Relaxed structures from a DFT study of Ir(EtCp)(chd) adsorbed on Ir(111) precovered with 3.7 NH per nm²

They can include metastable forms and reference structures, such as a clean host or a free molecule. Learned potentials proposed many of the starting structures, and made any amorphous part.

A slab (C13H23Ir151N6), relaxed in rev-vdW-DF2 with the first 100 atoms held:
193
Lattice="13.643 0 0 -6.8215 11.8152 0 0 0 32.5" pbc="T T F"
Ir 1.364 0.788 6
Ir 4.093 0.788 6
Ir 6.821 0.788 6
Ir 9.55 0.788 6
Ir 12.279 0.788 6
Ir 0 3.151 6
Ir 2.729 3.151 6
Ir 5.457 3.151 6
Ir 8.186 3.151 6
Ir 10.914 3.151 6
Ir -1.364 5.514 6
Ir 1.364 5.514 6
Ir 4.093 5.514 6
Ir 6.822 5.514 6
Ir 9.55 5.514 6
Ir -2.729 7.877 6
Ir 0 7.877 6
Ir 2.729 7.877 6
Ir 5.457 7.877 6
Ir 8.186 7.877 6
Ir -4.093 10.24 6
Ir -1.364 10.24 6
Ir 1.364 10.24 6
Ir 4.093 10.24 6
Ir 6.822 10.24 6
Ir 0 0 8.228
Ir 2.729 0 8.228
Ir 5.457 0 8.228
Ir 8.186 0 8.228
Ir 10.914 0 8.228
Ir -1.364 2.363 8.228
Ir 1.364 2.363 8.228
Ir 4.093 2.363 8.228
Ir 6.822 2.363 8.228
Ir 9.55 2.363 8.228
Ir -2.729 4.726 8.228
Ir 0 4.726 8.228
Ir 2.729 4.726 8.228
Ir 5.457 4.726 8.228
Ir 8.186 4.726 8.228
Ir -4.093 7.089 8.228
Ir -1.364 7.089 8.228
Ir 1.364 7.089 8.228
Ir 4.093 7.089 8.228
Ir 6.821 7.089 8.228
Ir -5.457 9.452 8.228
Ir -2.729 9.452 8.228
Ir 0 9.452 8.228
Ir 2.729 9.452 8.228
Ir 5.457 9.452 8.228
Ir 0 1.575 10.456
Ir 2.729 1.575 10.456
Ir 5.457 1.575 10.456
Ir 8.186 1.575 10.456
Ir 10.914 1.575 10.456
Ir -1.364 3.938 10.456
Ir 1.364 3.938 10.456
Ir 4.093 3.938 10.456
Ir 6.822 3.938 10.456
Ir 9.55 3.938 10.456
Ir -2.729 6.301 10.456
Ir 0 6.301 10.456
Ir 2.729 6.301 10.456
Ir 5.457 6.301 10.456
Ir 8.186 6.301 10.456
Ir -4.093 8.665 10.456
Ir -1.364 8.665 10.456
Ir 1.364 8.665 10.456
Ir 4.093 8.665 10.456
Ir 6.821 8.665 10.456
Ir -5.457 11.027 10.456
Ir -2.729 11.027 10.456
Ir 0 11.027 10.456
Ir 2.729 11.027 10.456
Ir 5.457 11.027 10.456
Ir 1.364 0.788 12.684
Ir 4.093 0.788 12.684
Ir 6.821 0.788 12.684
Ir 9.55 0.788 12.684
Ir 12.279 0.788 12.684
Ir 0 3.151 12.684
Ir 2.729 3.151 12.684
Ir 5.457 3.151 12.684
Ir 8.186 3.151 12.684
Ir 10.914 3.151 12.684
Ir -1.364 5.514 12.684
Ir 1.364 5.514 12.684
Ir 4.093 5.514 12.684
Ir 6.822 5.514 12.684
Ir 9.55 5.514 12.684
Ir -2.729 7.877 12.684
Ir 0 7.877 12.684
Ir 2.729 7.877 12.684
Ir 5.457 7.877 12.684
Ir 8.186 7.877 12.684
Ir -4.093 10.24 12.684
Ir -1.364 10.24 12.684
Ir 1.364 10.24 12.684
Ir 4.093 10.24 12.684
Ir 6.822 10.24 12.684
Ir 0.001 0.003 14.912
Ir 2.725 0.003 14.87
Ir 5.452 0.001 14.901
Ir 8.189 0.001 14.904
Ir 10.914 0.002 14.863
Ir 4.094 2.349 14.915
Ir 1.369 2.366 14.909
Ir 6.823 2.362 14.882
Ir 9.553 2.356 14.928
Ir 12.265 2.361 14.915
Ir -2.726 4.727 14.86
Ir -0.003 4.726 14.906
Ir 2.725 4.724 14.889
Ir 5.46 4.732 14.907
Ir 8.194 4.728 14.914
Ir -1.36 7.08 14.909
Ir 1.363 7.089 14.89
Ir 4.094 7.081 14.897
Ir 6.822 7.089 14.868
Ir 9.549 7.082 14.907
Ir -5.457 9.452 14.906
Ir -2.733 9.456 14.895
Ir -0.001 9.456 14.895
Ir 2.735 9.46 14.896
Ir 5.459 9.453 14.908
Ir 0.005 1.63 17.068
Ir 2.737 1.632 17.145
Ir 10.903 1.562 17.13
Ir 4.137 3.91 17.082
Ir 6.821 3.957 17.073
Ir -2.728 6.349 17.15
Ir 8.187 6.302 17.15
Ir -4.055 8.646 17.065
Ir 4.048 8.631 17.053
Ir -1.359 8.671 17.07
Ir 1.358 8.723 17.074
Ir 5.445 1.604 17.171
Ir 8.181 1.608 17.166
Ir -1.359 3.905 17.168
Ir 1.358 3.916 17.18
Ir 9.499 3.918 17.152
Ir 0.008 6.344 17.155
Ir 2.762 6.318 17.165
Ir 5.396 6.275 17.158
Ir 6.817 8.719 17.174
Ir -5.509 11.001 17.177
Ir -2.72 10.993 17.161
Ir -0.007 11.002 17.166
Ir 2.728 10.99 17.157
Ir 5.506 11 17.185
N 2.715 0.015 18.357
N 6.813 0.79 18.405
N 10.899 4.735 18.364
N 1.376 5.532 18.393
N 6.789 7.096 18.366
N 4.102 11.798 18.386
H 2.712 0.03 19.382
H 6.81 0.765 19.429
H 10.89 4.744 19.39
H 1.374 5.597 19.424
H 6.781 7.093 19.391
H 4.092 11.796 19.411
H -1.248 8.648 19.614
H 1.953 8.77 19.631
H -0.785 6.066 19.942
H 3.283 6.628 20.004
H -1.637 10.94 20.433
C 2.354 8.581 20.639
H -2.66 8.682 20.658
C -1.558 8.793 20.669
C 3.032 7.316 20.816
H 3.881 10.075 20.887
C -0.681 6.361 20.986
C -1.182 10.202 21.113
H -0.089 10.33 21.087
H 2.236 10.665 21.193
C 2.909 9.806 21.348
C -0.981 7.679 21.486
Ir 1.188 7.287 21.891
H 0.042 4.496 22.018
C -0.254 5.54 22.079
H -1.528 10.42 22.135
C 3.278 7.007 22.196
H 3.691 6.047 22.511
C 3.082 9.494 22.844
C -0.734 7.665 22.899
C 2.789 8.025 23.1
H 4.102 9.744 23.191
C -0.269 6.346 23.262
H 2.39 10.101 23.449
H -0.887 8.496 23.582
H 2.753 7.744 24.158
H -0.009 6.018 24.265

A slab (C13H23Ir151N6), relaxed in rev-vdW-DF2 with the first 100 atoms held:
193
Lattice="13.643 0 0 -6.8215 11.8152 0 0 0 32.5" pbc="T T F"
Ir 1.364 0.788 6
Ir 4.093 0.788 6
Ir 6.821 0.788 6
Ir 9.55 0.788 6
Ir 12.279 0.788 6
Ir 0 3.151 6
Ir 2.729 3.151 6
Ir 5.457 3.151 6
Ir 8.186 3.151 6
Ir 10.914 3.151 6
Ir -1.364 5.514 6
Ir 1.364 5.514 6
Ir 4.093 5.514 6
Ir 6.822 5.514 6
Ir 9.55 5.514 6
Ir -2.729 7.877 6
Ir 0 7.877 6
Ir 2.729 7.877 6
Ir 5.457 7.877 6
Ir 8.186 7.877 6
Ir -4.093 10.24 6
Ir -1.364 10.24 6
Ir 1.364 10.24 6
Ir 4.093 10.24 6
Ir 6.822 10.24 6
Ir 0 0 8.228
Ir 2.729 0 8.228
Ir 5.457 0 8.228
Ir 8.186 0 8.228
Ir 10.914 0 8.228
Ir -1.364 2.363 8.228
Ir 1.364 2.363 8.228
Ir 4.093 2.363 8.228
Ir 6.822 2.363 8.228
Ir 9.55 2.363 8.228
Ir -2.729 4.726 8.228
Ir 0 4.726 8.228
Ir 2.729 4.726 8.228
Ir 5.457 4.726 8.228
Ir 8.186 4.726 8.228
Ir -4.093 7.089 8.228
Ir -1.364 7.089 8.228
Ir 1.364 7.089 8.228
Ir 4.093 7.089 8.228
Ir 6.821 7.089 8.228
Ir -5.457 9.452 8.228
Ir -2.729 9.452 8.228
Ir 0 9.452 8.228
Ir 2.729 9.452 8.228
Ir 5.457 9.452 8.228
Ir 0 1.575 10.456
Ir 2.729 1.575 10.456
Ir 5.457 1.575 10.456
Ir 8.186 1.575 10.456
Ir 10.914 1.575 10.456
Ir -1.364 3.938 10.456
Ir 1.364 3.938 10.456
Ir 4.093 3.938 10.456
Ir 6.822 3.938 10.456
Ir 9.55 3.938 10.456
Ir -2.729 6.301 10.456
Ir 0 6.301 10.456
Ir 2.729 6.301 10.456
Ir 5.457 6.301 10.456
Ir 8.186 6.301 10.456
Ir -4.093 8.665 10.456
Ir -1.364 8.665 10.456
Ir 1.364 8.665 10.456
Ir 4.093 8.665 10.456
Ir 6.821 8.665 10.456
Ir -5.457 11.027 10.456
Ir -2.729 11.027 10.456
Ir 0 11.027 10.456
Ir 2.729 11.027 10.456
Ir 5.457 11.027 10.456
Ir 1.364 0.788 12.684
Ir 4.093 0.788 12.684
Ir 6.821 0.788 12.684
Ir 9.55 0.788 12.684
Ir 12.279 0.788 12.684
Ir 0 3.151 12.684
Ir 2.729 3.151 12.684
Ir 5.457 3.151 12.684
Ir 8.186 3.151 12.684
Ir 10.914 3.151 12.684
Ir -1.364 5.514 12.684
Ir 1.364 5.514 12.684
Ir 4.093 5.514 12.684
Ir 6.822 5.514 12.684
Ir 9.55 5.514 12.684
Ir -2.729 7.877 12.684
Ir 0 7.877 12.684
Ir 2.729 7.877 12.684
Ir 5.457 7.877 12.684
Ir 8.186 7.877 12.684
Ir -4.093 10.24 12.684
Ir -1.364 10.24 12.684
Ir 1.364 10.24 12.684
Ir 4.093 10.24 12.684
Ir 6.822 10.24 12.684
Ir 2.732 -0.001 14.906
Ir 8.187 0.002 14.911
Ir 10.912 0.002 14.871
Ir 13.639 0 14.902
Ir 12.28 2.35 14.915
Ir 1.365 2.362 14.881
Ir 4.095 2.354 14.925
Ir 6.808 2.36 14.911
Ir 9.556 2.366 14.907
Ir 0.002 4.733 14.906
Ir 2.735 4.729 14.909
Ir 5.46 4.728 14.858
Ir 8.184 4.729 14.904
Ir 10.911 4.726 14.891
Ir -4.093 7.089 14.895
Ir -1.365 7.081 14.901
Ir 1.363 7.089 14.869
Ir 4.09 7.082 14.905
Ir 6.829 7.08 14.91
Ir -5.458 9.456 14.897
Ir -2.723 9.459 14.9
Ir 0.001 9.452 14.912
Ir 2.729 9.452 14.906
Ir 5.454 9.456 14.896
Ir -1.365 11.814 14.861
Ir 5.447 1.558 17.118
Ir 8.191 1.628 17.066
Ir 10.923 1.632 17.146
Ir -1.321 3.911 17.081
Ir 4.038 3.916 17.14
Ir 1.365 3.956 17.073
Ir 5.459 6.354 17.144
Ir -1.412 8.631 17.058
Ir 4.133 8.646 17.066
Ir -4.1 8.726 17.077
Ir 6.826 8.671 17.072
Ir -0.012 1.605 17.17
Ir 2.725 1.608 17.166
Ir 6.832 3.902 17.158
Ir 9.543 3.914 17.173
Ir -2.692 6.32 17.18
Ir -0.06 6.274 17.16
Ir 2.732 6.3 17.15
Ir 8.192 6.347 17.163
Ir 1.361 8.718 17.174
Ir -5.464 11 17.17
Ir -2.729 10.988 17.168
Ir 0.05 11.001 17.186
Ir 2.677 11.001 17.175
Ir 5.468 10.99 17.162
N 5.443 4.732 18.333
N 10.902 0.013 18.355
N 1.355 0.791 18.404
N 9.56 5.524 18.397
N 1.335 7.094 18.367
N -1.35 11.805 18.388
H 5.472 0.014 19.414
H 10.904 0.021 19.379
H 1.347 0.767 19.428
H 5.433 4.711 19.377
H 9.559 5.518 19.422
H 1.326 7.09 19.391
H 4.59 2.638 19.797
H 7.164 6.099 19.955
H 2.3 3.162 20.143
H 4.724 6.72 20.173
H 7.243 2.639 20.273
C 5.054 2.684 20.783
C 6.468 2.683 21.038
C 6.774 6.245 20.971
C 5.361 6.544 21.046
C 2.107 3.538 21.161
H 2.418 4.595 21.177
H 1.022 3.49 21.334
H 7.923 7.958 21.597
Ir 5.715 4.599 21.879
H 8.72 6.404 21.871
C 7.744 6.917 21.926
C 4.361 2.751 22.032
H 2.525 1.691 22.213
C 2.873 2.742 22.221
C 4.838 6.472 22.378
C 6.67 2.712 22.458
H 3.772 6.574 22.594
H 7.622 2.662 22.977
C 5.36 2.784 23.064
H 2.639 3.128 23.227
C 5.849 6.135 23.358
C 7.183 6.862 23.357
H 7.054 7.878 23.775
H 7.878 6.336 24.029
H 5.157 2.826 24.133
H 5.475 5.862 24.351

A slab (C13H23Ir151N6), relaxed in rev-vdW-DF2 with the first 100 atoms held:
193
Lattice="13.643 0 0 -6.8215 11.8152 0 0 0 32.5" pbc="T T F"
Ir 1.364 0.788 6
Ir 4.093 0.788 6
Ir 6.821 0.788 6
Ir 9.55 0.788 6
Ir 12.279 0.788 6
Ir 0 3.151 6
Ir 2.729 3.151 6
Ir 5.457 3.151 6
Ir 8.186 3.151 6
Ir 10.914 3.151 6
Ir -1.364 5.514 6
Ir 1.364 5.514 6
Ir 4.093 5.514 6
Ir 6.822 5.514 6
Ir 9.55 5.514 6
Ir -2.729 7.877 6
Ir 0 7.877 6
Ir 2.729 7.877 6
Ir 5.457 7.877 6
Ir 8.186 7.877 6
Ir -4.093 10.24 6
Ir -1.364 10.24 6
Ir 1.364 10.24 6
Ir 4.093 10.24 6
Ir 6.822 10.24 6
Ir 0 0 8.228
Ir 2.729 0 8.228
Ir 5.457 0 8.228
Ir 8.186 0 8.228
Ir 10.914 0 8.228
Ir -1.364 2.363 8.228
Ir 1.364 2.363 8.228
Ir 4.093 2.363 8.228
Ir 6.822 2.363 8.228
Ir 9.55 2.363 8.228
Ir -2.729 4.726 8.228
Ir 0 4.726 8.228
Ir 2.729 4.726 8.228
Ir 5.457 4.726 8.228
Ir 8.186 4.726 8.228
Ir -4.093 7.089 8.228
Ir -1.364 7.089 8.228
Ir 1.364 7.089 8.228
Ir 4.093 7.089 8.228
Ir 6.821 7.089 8.228
Ir -5.457 9.452 8.228
Ir -2.729 9.452 8.228
Ir 0 9.452 8.228
Ir 2.729 9.452 8.228
Ir 5.457 9.452 8.228
Ir 0 1.575 10.456
Ir 2.729 1.575 10.456
Ir 5.457 1.575 10.456
Ir 8.186 1.575 10.456
Ir 10.914 1.575 10.456
Ir -1.364 3.938 10.456
Ir 1.364 3.938 10.456
Ir 4.093 3.938 10.456
Ir 6.822 3.938 10.456
Ir 9.55 3.938 10.456
Ir -2.729 6.301 10.456
Ir 0 6.301 10.456
Ir 2.729 6.301 10.456
Ir 5.457 6.301 10.456
Ir 8.186 6.301 10.456
Ir -4.093 8.665 10.456
Ir -1.364 8.665 10.456
Ir 1.364 8.665 10.456
Ir 4.093 8.665 10.456
Ir 6.821 8.665 10.456
Ir -5.457 11.027 10.456
Ir -2.729 11.027 10.456
Ir 0 11.027 10.456
Ir 2.729 11.027 10.456
Ir 5.457 11.027 10.456
Ir 1.364 0.788 12.684
Ir 4.093 0.788 12.684
Ir 6.821 0.788 12.684
Ir 9.55 0.788 12.684
Ir 12.279 0.788 12.684
Ir 0 3.151 12.684
Ir 2.729 3.151 12.684
Ir 5.457 3.151 12.684
Ir 8.186 3.151 12.684
Ir 10.914 3.151 12.684
Ir -1.364 5.514 12.684
Ir 1.364 5.514 12.684
Ir 4.093 5.514 12.684
Ir 6.822 5.514 12.684
Ir 9.55 5.514 12.684
Ir -2.729 7.877 12.684
Ir 0 7.877 12.684
Ir 2.729 7.877 12.684
Ir 5.457 7.877 12.684
Ir 8.186 7.877 12.684
Ir -4.093 10.24 12.684
Ir -1.364 10.24 12.684
Ir 1.364 10.24 12.684
Ir 4.093 10.24 12.684
Ir 6.822 10.24 12.684
Ir 0.001 0.007 14.898
Ir 2.735 0.005 14.9
Ir 5.452 0.009 14.895
Ir 8.188 0.009 14.897
Ir 10.912 0.005 14.898
Ir 1.367 2.364 14.91
Ir 4.089 2.365 14.86
Ir 6.822 2.369 14.915
Ir 9.549 2.369 14.872
Ir 12.273 2.362 14.9
Ir -2.72 4.718 14.924
Ir 0 4.735 14.893
Ir 2.73 4.718 14.922
Ir 5.445 4.725 14.913
Ir 8.194 4.729 14.908
Ir -4.087 7.083 14.906
Ir -1.366 7.087 14.87
Ir 1.366 7.087 14.911
Ir 4.095 7.089 14.863
Ir 6.82 7.09 14.909
Ir -2.733 9.436 14.899
Ir -0.012 9.448 14.908
Ir 2.732 9.446 14.888
Ir 5.465 9.442 14.906
Ir -5.458 9.453 14.891
Ir -1.366 3.924 17.147
Ir 4.088 3.918 17.126
Ir 6.825 3.99 17.067
Ir 1.366 8.704 17.063
Ir 4.099 8.722 17.14
Ir -2.737 10.982 17.066
Ir -0.002 11.043 17.081
Ir 2.732 10.99 17.069
Ir 5.458 11.032 17.071
Ir -5.46 11.09 17.076
Ir -0.005 1.539 17.17
Ir 2.733 1.528 17.164
Ir 5.509 1.542 17.182
Ir 8.135 1.543 17.168
Ir 10.918 1.527 17.165
Ir 1.354 3.978 17.165
Ir 9.553 3.994 17.153
Ir -2.723 6.272 17.157
Ir 0.041 6.337 17.175
Ir 2.676 6.273 17.152
Ir 5.458 6.27 17.16
Ir 8.185 6.285 17.17
Ir -4.094 8.715 17.166
Ir -1.38 8.723 17.156
Ir 6.818 8.712 17.163
N 4.064 7.106 18.339
N 4.108 2.343 18.384
N 9.532 2.37 18.356
N -0.002 3.138 18.408
N -1.363 7.121 18.379
N 8.187 7.895 18.4
H 4.113 2.356 19.409
H 9.524 2.369 19.381
H -0.001 3.12 19.432
H -1.36 7.144 19.404
H 4.059 7.196 19.377
H 8.19 7.886 19.426
H 2.047 8.038 19.718
H 3.257 10.26 19.831
H 6.064 6.888 19.946
H 5.187 4.66 20.258
H 6.42 9.526 20.408
C 2.242 8.552 20.665
C 2.854 9.855 20.769
C 5.965 7.38 20.913
H 3.648 5.076 21.044
C 4.627 4.598 21.205
C 6.171 8.78 21.162
H 1.372 11.331 21.283
H 4.461 3.533 21.431
C 2.285 10.887 21.724
Ir 4.073 8.396 21.768
H 3.011 11.709 21.836
C 2.001 7.931 21.936
H 1.634 6.906 22.024
C 5.634 6.736 22.148
C 5.381 5.271 22.354
H 6.353 4.763 22.495
C 6.013 9.013 22.572
C 2.403 8.765 23.047
H 6.161 9.954 23.092
C 1.992 10.229 23.084
C 5.647 7.75 23.165
H 4.828 5.138 23.298
H 0.92 10.306 23.342
H 2.543 10.735 23.891
H 2.441 8.272 24.025
H 5.444 7.58 24.22

A slab (C13H23Ir151N6), relaxed in rev-vdW-DF2 with the first 100 atoms held:
193
Lattice="13.643 0 0 -6.8215 11.8152 0 0 0 32.5" pbc="T T F"
Ir 1.364 0.788 6
Ir 4.093 0.788 6
Ir 6.821 0.788 6
Ir 9.55 0.788 6
Ir 12.279 0.788 6
Ir 0 3.151 6
Ir 2.729 3.151 6
Ir 5.457 3.151 6
Ir 8.186 3.151 6
Ir 10.914 3.151 6
Ir -1.364 5.514 6
Ir 1.364 5.514 6
Ir 4.093 5.514 6
Ir 6.822 5.514 6
Ir 9.55 5.514 6
Ir -2.729 7.877 6
Ir 0 7.877 6
Ir 2.729 7.877 6
Ir 5.457 7.877 6
Ir 8.186 7.877 6
Ir -4.093 10.24 6
Ir -1.364 10.24 6
Ir 1.364 10.24 6
Ir 4.093 10.24 6
Ir 6.822 10.24 6
Ir 0 0 8.228
Ir 2.729 0 8.228
Ir 5.457 0 8.228
Ir 8.186 0 8.228
Ir 10.914 0 8.228
Ir -1.364 2.363 8.228
Ir 1.364 2.363 8.228
Ir 4.093 2.363 8.228
Ir 6.822 2.363 8.228
Ir 9.55 2.363 8.228
Ir -2.729 4.726 8.228
Ir 0 4.726 8.228
Ir 2.729 4.726 8.228
Ir 5.457 4.726 8.228
Ir 8.186 4.726 8.228
Ir -4.093 7.089 8.228
Ir -1.364 7.089 8.228
Ir 1.364 7.089 8.228
Ir 4.093 7.089 8.228
Ir 6.821 7.089 8.228
Ir -5.457 9.452 8.228
Ir -2.729 9.452 8.228
Ir 0 9.452 8.228
Ir 2.729 9.452 8.228
Ir 5.457 9.452 8.228
Ir 0 1.575 10.456
Ir 2.729 1.575 10.456
Ir 5.457 1.575 10.456
Ir 8.186 1.575 10.456
Ir 10.914 1.575 10.456
Ir -1.364 3.938 10.456
Ir 1.364 3.938 10.456
Ir 4.093 3.938 10.456
Ir 6.822 3.938 10.456
Ir 9.55 3.938 10.456
Ir -2.729 6.301 10.456
Ir 0 6.301 10.456
Ir 2.729 6.301 10.456
Ir 5.457 6.301 10.456
Ir 8.186 6.301 10.456
Ir -4.093 8.665 10.456
Ir -1.364 8.665 10.456
Ir 1.364 8.665 10.456
Ir 4.093 8.665 10.456
Ir 6.821 8.665 10.456
Ir -5.457 11.027 10.456
Ir -2.729 11.027 10.456
Ir 0 11.027 10.456
Ir 2.729 11.027 10.456
Ir 5.457 11.027 10.456
Ir 1.364 0.788 12.684
Ir 4.093 0.788 12.684
Ir 6.821 0.788 12.684
Ir 9.55 0.788 12.684
Ir 12.279 0.788 12.684
Ir 0 3.151 12.684
Ir 2.729 3.151 12.684
Ir 5.457 3.151 12.684
Ir 8.186 3.151 12.684
Ir 10.914 3.151 12.684
Ir -1.364 5.514 12.684
Ir 1.364 5.514 12.684
Ir 4.093 5.514 12.684
Ir 6.822 5.514 12.684
Ir 9.55 5.514 12.684
Ir -2.729 7.877 12.684
Ir 0 7.877 12.684
Ir 2.729 7.877 12.684
Ir 5.457 7.877 12.684
Ir 8.186 7.877 12.684
Ir -4.093 10.24 12.684
Ir -1.364 10.24 12.684
Ir 1.364 10.24 12.684
Ir 4.093 10.24 12.684
Ir 6.822 10.24 12.684
Ir 2.723 0.008 14.899
Ir 8.184 0.009 14.9
Ir 10.921 -0.001 14.908
Ir 1.36 2.359 14.864
Ir 4.09 2.372 14.917
Ir 6.826 2.371 14.917
Ir 9.553 2.366 14.871
Ir 12.275 2.362 14.926
Ir 0.003 4.718 14.907
Ir 2.735 4.715 14.918
Ir 5.458 4.725 14.853
Ir 10.913 4.723 14.868
Ir -4.093 7.09 14.901
Ir -1.372 7.084 14.905
Ir 1.366 7.085 14.873
Ir 4.108 7.089 14.914
Ir 6.815 7.086 14.914
Ir -2.736 9.455 14.889
Ir 0 9.451 14.897
Ir 2.742 9.451 14.89
Ir 5.463 9.456 14.866
Ir 8.179 9.451 14.905
Ir -6.813 11.811 14.922
Ir -1.375 11.811 14.888
Ir 8.201 4.714 14.95
Ir 5.446 1.52 17.069
Ir 8.133 1.548 17.15
Ir 4.089 3.942 17.145
Ir 6.809 3.932 17.147
Ir -1.34 3.958 17.136
Ir 0.033 6.323 17.064
Ir 2.692 6.33 17.073
Ir 5.453 6.296 17.149
Ir -2.726 6.368 17.146
Ir 8.194 6.357 17.068
Ir -1.321 8.648 17.086
Ir 1.37 8.674 17.076
Ir -5.443 11.021 17.148
Ir -0.017 11.019 17.069
Ir 2.687 10.999 17.059
Ir 10.951 1.521 17.173
Ir -0.037 1.55 17.163
Ir 2.771 1.595 17.163
Ir 1.361 3.996 17.151
Ir -4.081 8.637 17.173
Ir 4.036 8.637 17.163
Ir 6.814 8.627 17.157
Ir -2.697 11.041 17.164
Ir 5.457 11.067 17.166
Ir 9.487 3.97 17.28
N 9.54 2.254 18.393
N 1.358 2.377 18.365
N 5.448 4.724 18.411
N -2.659 4.8 18.392
N 5.435 9.454 18.371
N -4.071 10.234 18.405
H 9.539 2.223 19.418
H 1.357 2.382 19.389
H 5.441 4.724 19.436
H -2.624 4.821 19.417
H -0.1 6.305 19.407
H 5.442 9.455 19.395
H -4.071 10.237 19.429
H 2.25 6.238 20.172
H 2.357 8.655 20.244
H -1.196 11.241 20.206
H 1.51 11.235 20.16
C -0.999 9.001 20.347
C 1.325 8.99 20.291
C -0.561 10.361 20.258
C 0.872 10.36 20.255
C 0.137 6.654 20.447
C 0.159 8.148 20.414
H -2.03 8.655 20.393
H 1.339 4.905 20.899
C 1.442 6 20.883
H -0.709 6.315 21.071
H 1.743 6.341 21.885
Ir 0.287 9.478 22.183
H 1.847 11.469 23.394
C 1.393 10.518 23.692
H -0.116 7.187 23.758
C 0.323 8.182 23.893
H 3.276 9.525 23.956
C -0.021 10.562 23.988
H -0.618 11.475 24.013
C -0.617 9.26 24.097
H 2.315 7.428 24.167
H -1.695 9.125 24.208
C 2.309 9.592 24.476
C 1.664 8.2 24.606
H 2.518 10.028 25.471
H 1.526 7.924 25.667
